Calculated properties

monoclinic HfO2 (P21/c, monoclinic), complex formed by a niobium atom occupying a hafnium lattice site and a carbon atom occupying an oxygen lattice site (Nb_Hf–C_O), charge 0, spin 1/2, on the O site with 4 Hf at a mean 2.20 Å, about C1 symmetry, nucleus: O with 3 Hf at 2.12 to 2.26 Å and 1 Nb at 2.30 Å, 2.61 Å from the atom with the most spin
functional: HSE06 hybrid DFT
remark: this charge is never the stable one
principal ¹⁷O hyperfine value (smallest in size): -11.1 MHz
principal ¹⁷O hyperfine value (middle in size): -11.3 MHz
principal ¹⁷O hyperfine value (largest in size): -25.5 MHz
core-polarization part of the isotropic ¹⁷O hyperfine coupling: 3.54 MHz

monoclinic ZrO2, complex formed by a nitrogen atom occupying an oxygen lattice site and a nitrogen atom occupying an oxygen lattice site (N_O–N_O), charge -1, spin 1/2, on the O site with 4 Zr at a mean 2.21 Å and the O site with 4 Zr at a mean 2.21 Å, about Ci symmetry, nucleus: O with 4 Zr at 2.15 to 2.26 Å, 2.73 Å from the atom with the most spin, mean of 2 alike
functional: HSE06 hybrid DFT
remark: this charge is never the stable one
principal ¹⁷O hyperfine value (smallest in size): 0.01 MHz
principal ¹⁷O hyperfine value (middle in size): 0.48 MHz
principal ¹⁷O hyperfine value (largest in size): -3.18 MHz
core-polarization part of the isotropic ¹⁷O hyperfine coupling: 0.77 MHz

sapphire (Al2O3), rhodium atom occupying an aluminum lattice site (Rh_Al), charge -1, spin 1/2, about C1 symmetry, nucleus: O with 4 Al at 1.81 to 2.01 Å, 4.27 Å from the atom with the most spin
functional: HSE06 hybrid DFT
principal ¹⁷O hyperfine value (smallest in size): -3.50 MHz
principal ¹⁷O hyperfine value (middle in size): -3.60 MHz
principal ¹⁷O hyperfine value (largest in size): -5.43 MHz
core-polarization part of the isotropic ¹⁷O hyperfine coupling: 0.35 MHz